Computed values

Task: estimate the r2SCAN result for O(i)^{0} in MnCoPd6 in P4/mmm, No. 123 (32 atoms per supercell).
Answer: density of states within about 0.4 eV of the Fermi level 0.769 states/eV per atom, spin polarisation near the Fermi level -31.05 % and largest spin moment on one atom 4.195 μB